DFT results

Calculations on interstitial H in amorphous InGaZnO4 of low density (5.53 g/cm³) (168-atom sample no. 5) with DD-PBE0 + transition-state theory with r2SCAN prefactors (remark: a learned potential made the glass; the activation energy is too high, to judge by measurements) yield a log10 of the defect diffusion coefficient in cm²/s at 100 °C, with the Fermi level at the CBM and trapping at charge -1 of -22.3.